MnPtS4 [P2/m], sheet, 2 layers | rev-vdW-DF2 | cleaving energy: 0.4 J m-2